First-principles data

Task: estimate the r2SCAN+DMFT at 600 K with a fixed double counting, paramagnetic, from the conductivity under 0.5 eV result for hexagonal hafnium iron germanide (HfFe$_6$Ge$_6$) (space group P6/mmm, no. 191).
Answer: plasma energy from the DMFT conductivity integrated up to 0.5 eV 3.92 eV

Q: What does r2SCAN+DMFT at 600 K with J = 0.55 eV and a fixed double counting, paramagnetic, from the conductivity under 0.5 eV give for La2Mn3FeSi4 (space group P-4m2) (j: 0.55, double counting: fixed, bands: r2scan, kelvin: 600, wavelength: 5000)?
A: The plasma energy from the DMFT conductivity integrated up to 0.5 eV is 3.36 eV.

Q: What does r2SCAN+DMFT at 600 K with no U on the anions, paramagnetic, from the conductivity under 0.5 eV give for orthorhombic Ti$_3$CN$_2$ (space group Immm, no. 71)?
A: The plasma energy from the DMFT conductivity integrated up to 0.5 eV is 6.16 eV.

Task: estimate the r2SCAN+DMFT at 600 K with no U on the anions, paramagnetic, from the conductivity under 0.5 eV result for rhombohedral Ti$_5$CN$_4$ (space group R$\bar{3}$m, no. 166).
Answer: plasma energy from the DMFT conductivity integrated up to 0.5 eV 6.52 eV

Task: estimate the r2SCAN+DMFT at 600 K with J = 0.3 eV and a fixed double counting, paramagnetic, from the conductivity under 0.5 eV result for B2 FeCo (space group Pm-3m) (j: 0.3, double counting: fixed, bands: r2scan, kelvin: 600, wavelength: 5000).
Answer: plasma energy from the DMFT conductivity integrated up to 0.5 eV 6.35 eV

Task: estimate the r2SCAN+DMFT at 600 K with a fixed double counting, paramagnetic, from the conductivity under 0.5 eV result for orthorhombic Mn$_2$Co$_3$Al intermetallic (space group Cmmm, no. 65).
Answer: plasma energy from the DMFT conductivity integrated up to 0.5 eV 3.68 eV

Task: estimate the r2SCAN+DMFT at 600 K with a fixed double counting, paramagnetic, from the conductivity under 0.5 eV result for tetragonal manganese cobalt boride (Mn$_2$CoB$_2$) (space group P4/mbm, no. 127) (double counting: fixed, bands: r2scan, kelvin: 600, wavelength: 5000).
Answer: plasma energy from the DMFT conductivity integrated up to 0.5 eV 4.29 eV

Q: What does r2SCAN+DMFT at 600 K with a fixed double counting, paramagnetic, from the conductivity under 0.5 eV give for tetragonal MnFeGa intermetallic (space group P4/mmm, no. 123) (double counting: fixed, bands: r2scan, kelvin: 600, wavelength: 5000)?
A: The plasma energy from the DMFT conductivity integrated up to 0.5 eV is 4.01 eV.

Task: estimate the r2SCAN+DMFT at 600 K with no U on the anions, paramagnetic, from the conductivity under 0.5 eV result for orthorhombic scandium titanium nitride (ScTi$_4$N$_5$) (space group Immm, no. 71).
Answer: plasma energy from the DMFT conductivity integrated up to 0.5 eV 6.18 eV

Task: estimate the r2SCAN+DMFT at 600 K with a fixed double counting, paramagnetic, from the conductivity under 0.5 eV result for trigonal manganese iron germanide (Mn$_4$FeGe$_3$) (space group P$\bar{3}$1m, no. 162).
Answer: plasma energy from the DMFT conductivity integrated up to 0.5 eV 3.38 eV

Task: estimate the r2SCAN+DMFT at 600 K with a fixed double counting, paramagnetic, from the conductivity under 0.5 eV result for Rh2FeSn (space group I4/mmm).
Answer: plasma energy from the DMFT conductivity integrated up to 0.5 eV 4.11 eV

Task: estimate the r2SCAN+DMFT at 600 K with no U on the anions and a fixed double counting, paramagnetic, from the conductivity under 0.5 eV result for tetragonal manganese arsenide (Mn$_2$As) (space group P4/nmm, no. 129).
Answer: plasma energy from the DMFT conductivity integrated up to 0.5 eV 3.00 eV

Q: What does r2SCAN+DMFT at 600 K with a fixed double counting, paramagnetic, from the conductivity under 0.5 eV give for B2 MnNi (space group Pm-3m)?
A: The plasma energy from the DMFT conductivity integrated up to 0.5 eV is 4.13 eV.

Q: What does r2SCAN+DMFT at 600 K with a fixed double counting, paramagnetic, from the conductivity under 0.5 eV give for cubic MgCo$_2$ intermetallic (space group Fd$\bar{3}$m, no. 227)?
A: The plasma energy from the DMFT conductivity integrated up to 0.5 eV is 4.89 eV.

Task: estimate the PBEsol+DMFT at 600 K with no U on the anions, paramagnetic, from the conductivity under 0.5 eV result for monoclinic cobalt indium oxide (Co$_3$In$_2$O$_8$) (space group C2/m, no. 12).
Answer: plasma energy from the DMFT conductivity integrated up to 0.5 eV 1.39 eV

Q: What does r2SCAN+DMFT at 600 K with no U on the anions, paramagnetic, from the conductivity under 0.5 eV give for orthorhombic titanium iridium oxide (TiIrO$_4$) (space group Cmmm, no. 65)?
A: The plasma energy from the DMFT conductivity integrated up to 0.5 eV is 2.75 eV.

Q: What does r2SCAN+DMFT at 600 K with a fixed double counting, paramagnetic, from the conductivity under 0.5 eV give for ThMn2Si2 (space group I4/mmm)?
A: The plasma energy from the DMFT conductivity integrated up to 0.5 eV is 3.16 eV.

Task: estimate the r2SCAN+DMFT at 600 K with a fixed double counting, paramagnetic, from the conductivity under 0.5 eV result for Fe5SiB2 (space group I4/mcm).
Answer: plasma energy from the DMFT conductivity integrated up to 0.5 eV 4.07 eV

Task: estimate the r2SCAN+DMFT at 600 K with a fixed double counting, paramagnetic, from the conductivity under 0.5 eV result for YMn4Ga4Al4 (space group I4/mmm) (double counting: fixed, kelvin: 600, wavelength: 633).
Answer: plasma energy from the DMFT conductivity integrated up to 0.5 eV 3.78 eV

Task: estimate the r2SCAN+DMFT at 600 K with a fixed double counting, paramagnetic, from the conductivity under 0.5 eV result for rhombohedral zirconium iron germanide (ZrFe$_6$Ge$_4$) (space group R$\bar{3}$m, no. 166).
Answer: plasma energy from the DMFT conductivity integrated up to 0.5 eV 3.93 eV

Q: What does r2SCAN+DMFT at 600 K with a fixed double counting, paramagnetic, from the conductivity under 0.5 eV give for trigonal Fe$_6$Ga$_2$Al intermetallic (space group P$\bar{3}$m1, no. 164) (double counting: fixed, bands: r2scan, kelvin: 600, wavelength: 5000)?
A: The plasma energy from the DMFT conductivity integrated up to 0.5 eV is 3.92 eV.

Task: estimate the r2SCAN+DMFT at 600 K with no U on the anions and a fixed double counting, paramagnetic, from the conductivity under 0.5 eV result for orthorhombic copper nickel oxide (CuNi$_3$O$_6$) (space group Cmmm, no. 65) (double counting: fixed, bands: r2scan, kelvin: 600, wavelength: 5000).
Answer: plasma energy from the DMFT conductivity integrated up to 0.5 eV 2.11 eV

Task: estimate the r2SCAN+DMFT at 600 K with U = 0 eV, J = 0 eV and a fixed double counting, paramagnetic, from the conductivity under 0.5 eV result for cubic VCo intermetallic (space group Pm$\bar{3}$m, no. 221) (u: 0.0, j: 0.0, double counting: fixed, kelvin: 600, wavelength: 248).
Answer: plasma energy from the DMFT conductivity integrated up to 0.5 eV 6.58 eV

Task: estimate the r2SCAN+DMFT at 600 K with a fixed double counting, paramagnetic, from the conductivity under 0.5 eV result for orthorhombic tungsten manganese boride (WMn$_2$B$_4$) (space group Immm, no. 71).
Answer: plasma energy from the DMFT conductivity integrated up to 0.5 eV 4.78 eV

Q: What does r2SCAN+DMFT at 600 K with a fixed double counting and no 4f levels on trivalent Ce, paramagnetic, from the conductivity under 0.5 eV give for rhombohedral Ce$_2$FeRu$_3$ intermetallic (space group R$\bar{3}$m, no. 166)?
A: The plasma energy from the DMFT conductivity integrated up to 0.5 eV is 5.19 eV.

Q: What does r2SCAN+DMFT at 600 K with no U on the anions, paramagnetic, from the conductivity under 0.5 eV give for Ti4ON (space group I41md)?
A: The plasma energy from the DMFT conductivity integrated up to 0.5 eV is 4.09 eV.

Q: What does r2SCAN+DMFT at 600 K with no U on the anions, paramagnetic, from the conductivity under 0.5 eV give for monoclinic titanium nitride (Ti$_6$N$_5$) (space group C2/m, no. 12)?
A: The plasma energy from the DMFT conductivity integrated up to 0.5 eV is 4.28 eV.

Q: What does r2SCAN+DMFT at 600 K with no U on the anions, paramagnetic, from the conductivity under 0.5 eV give for orthorhombic Ti$_6$SiN$_4$ (space group Cmcm, no. 63)?
A: The plasma energy from the DMFT conductivity integrated up to 0.5 eV is 4.30 eV.

Q: What does r2SCAN+DMFT at 600 K with no U on the anions, paramagnetic, from the conductivity under 0.5 eV give for orthorhombic lithium niobium oxide (Li$_4$Nb$_2$O$_5$) (space group Cmmm, no. 65) (double counting: following, bands: r2scan, kelvin: 600, wavelength: 633)?
A: The plasma energy from the DMFT conductivity integrated up to 0.5 eV is 4.09 eV.

Task: estimate the r2SCAN+DMFT at 600 K with a fixed double counting, paramagnetic, from the conductivity under 0.5 eV result for cubic Mn$_3$Sn intermetallic (space group Fm$\bar{3}$m, no. 225) (double counting: fixed, bands: r2scan, kelvin: 600, wavelength: 5000).
Answer: plasma energy from the DMFT conductivity integrated up to 0.5 eV 3.34 eV

Q: What does r2SCAN+DMFT at 600 K with a fixed double counting, paramagnetic, from the conductivity under 0.5 eV give for NdThCo4 (space group R3m) (double counting: fixed, bands: r2scan, kelvin: 600, wavelength: 5000)?
A: The plasma energy from the DMFT conductivity integrated up to 0.5 eV is 4.13 eV.

Task: estimate the r2SCAN+DMFT at 600 K with no U on the anions and a fixed double counting, paramagnetic, from the conductivity under 0.5 eV result for tetragonal manganese gallium nitride (Mn$_7$GaN$_2$) (space group P4/mmm, no. 123).
Answer: plasma energy from the DMFT conductivity integrated up to 0.5 eV 3.36 eV